DFT results

Within HISS, the (10-10) face of SrAgCu2Sb2 (strontium silver copper antimonide) [P-3m1] (11.4-Å-thick slab) is found to have a vacuum work function of 4.8 eV.

Within HSE, a (100) film of CaPtAl (about 7 Å thick) is found to have a vacuum work function of 4.2 eV.

Within BEEF-vdW, intermetallic Ag6Cu (11-20) [R-3m] (7.1-Å-thick slab) is found to have a vacuum work function of 4.3 eV.

Within optB88-vdW, a (010)-oriented film of intermetallic Hf2ZrIn3 (~13 Å thick ({110} of the parent tetragonal lattice)) is found to have a vacuum work function of 4.2 eV.

Within optPBE-vdW, a (001) film of SrCuSn2 (about 9 Å thick, with Pb for the outermost Sn) is found to have a vacuum work function of 4.0 eV.

Within HSE, the (100) surface of Pd5Zn2Si [Pbam] (8.1 Å film) is found to have a vacuum work function of 4.4 eV.

intermetallic Au4Ag4Sn (110) [I4/mmm] (6.3-Å-thick slab) was studied in r²SCAN, where its vacuum work function equals 4.4 eV.

The (001) face of GdP (gadolinium phosphide) [Fm-3m] (11.3-Å-thick slab) was studied in GGA-PBEsol, where its vacuum work function equals 4.0 eV.

A (110)-oriented film of intermetallic TaCuZn2 (thickness t ≈ 8 Å) was studied in rMS-RPBEl, where its vacuum work function equals 4.2 eV.

Within r²SCAN, the (001) face of UWC2 (uranium tungsten carbide) [Pnma] (16.5-Å-thick slab) is found to have a vacuum work function of 4.9 eV.

intermetallic CoCu6Al (11-20) [R-3m] (8.0-Å-thick slab) was studied in r²SCAN, where its vacuum work function equals 4.8 eV.

Within GGA-PBEsol, intermetallic Ba2Pt4InSn (10-10) [P-3m1] (12.0-Å-thick slab) is found to have a vacuum work function of 3.7 eV.

The (101) surface of Ag9Cu [P4/m] (13.5 Å film) was studied in HSE12, where its vacuum work function equals 4.0 eV.

Within r²SCAN, a (100)-oriented film of intermetallic TaCoNi2 (thickness t ≈ 7 Å) is found to have a vacuum work function of 4.5 eV.

The (100) surface of LuCo2Ge2 [I4/mmm] (5.8 Å film) was studied in HISS, where its vacuum work function equals 4.2 eV.

Within r2SCAN+SOC, the (110) face of PtGaGe (platinum gallium germanide) [F-43m] (10.5-Å-thick slab) is found to have a vacuum work function of 4.8 eV.

The (10-10) face of Co2AlSi2 (cobalt aluminum silicide) [P-3m1] (10.1-Å-thick slab) was studied in v2-sregTM, where its vacuum work function equals 4.8 eV.

Within r²SCAN, the (110) face of Pd3Te2 (palladium telluride) [Cmcm] (3.7-Å-thick slab) is found to have a vacuum work function of 4.7 eV.

BiCY3 (10-10) [P63/mmc] (11.7-Å-thick slab) was studied in r²SCAN, where its vacuum work function equals 3.5 eV.

Within r2SCAN+SOC, intermetallic TiPt5 (100) [Cmmm] (5.8-Å-thick slab) is found to have a vacuum work function of 5.1 eV.

Within MS-PBEl, the (101) surface of Zr4PtAg [P4/mmm] (9.5 Å film) is found to have a vacuum work function of 3.0 eV.

Within GGA-PBEsol, the (110) face of AuSnSb2 (gold tin antimonide) [I-42d] (4.5-Å-thick slab) is found to have a vacuum work function of 4.7 eV.

The (010) face of La2AlSi (lanthanum aluminum silicide) [Pmc21] (12.1-Å-thick slab) was studied in GGA-PBEsol, where its vacuum work function equals 3.4 eV.

Within GGA-PBEsol, the (11-20) face of Pd2NiGe4 (palladium nickel germanide) [R-3m] (5.8-Å-thick slab) is found to have a vacuum work function of 4.7 eV.

A (110)-oriented film of LaCu2SnSb (lanthanum copper tin antimonide) (approximately 9 Å in thickness, {100}-oriented in the parent tetragonal frame, gold in place of the outermost copper) was studied in r²SCAN, where its vacuum work function equals 4.0 eV.

The (100) surface of MnFe3 [I4/mmm] (5.1 Å film) was studied in r²SCAN (remark: doubtful), where its vacuum work function equals 4.7 eV.

The (11-20) face of Mn3Co3Si2 (manganese cobalt silicide) [R3m] (5.9-Å-thick slab) was studied in HSE03, where its vacuum work function equals 4.3 eV.

An isolated sheet of BrClCo2Te2 [Pmm2] (2-layer slab) was studied in rVV10 (remark: doubtful), where its vacuum work function equals 6.2 eV.

Within v2-sregTM, the (100) face of Nb2Te3 (niobium telluride) [C2/m] (18.6-Å-thick slab) is found to have a vacuum work function of 4.7 eV.

The (10-11) surface of LaC8 [P6/mmm] (9.5 Å film) was studied in TM, where its vacuum work function equals 1.9 eV.

Within r²SCAN, the (100) face of BaFeP (barium iron phosphide) [P4/nmm] (17.1-Å-thick slab) is found to have a vacuum work function of 2.6 eV.

intermetallic Ru2RhAl3 (10-10) [P-3m1] (7.3-Å-thick slab) was studied in HSE12s, where its vacuum work function equals 4.5 eV.